Computed values

clean (110) surface of molybdenum in comparison with amorphous SiO2 bearing 4.1 OH per square nanometer, initial uptake of tricarbonyl(1,3-cyclohexadiene)ruthenium with no inhibitor, precursor at 10 Pa
functional: transition-state theory on r2SCAN+rVV10 (no better than guessing on published processes)
remark: this method missed its lab check on sticking probabilities; first steps on ideal surfaces, not a film's selectivity; one patch of a glass that a learned potential made; the limits are for a further step that takes 1 s or no time; the slab has a lower form; this approach missed its lab check on selectivity; uptake on Mo(110) may be too high; uptake on SiO2 may be too low
lower limit of log10 of the uptake-rate ratio Mo(110)/SiO2 at 150 °C: 4.6
lower limit of log10 of the uptake-rate ratio Mo(110)/SiO2 at 250 °C: 4.8
lower limit of log10 of the uptake-rate ratio Mo(110)/SiO2 at 350 °C: 4.9
upper limit of log10 of the uptake rate on Mo(110) over that on SiO2 at 150 °C: 12.4
upper limit of log10 of the uptake rate on Mo(110) over that on SiO2 at 250 °C: 13.5
upper limit of log10 of the uptake rate on Mo(110) over that on SiO2 at 350 °C: 12.0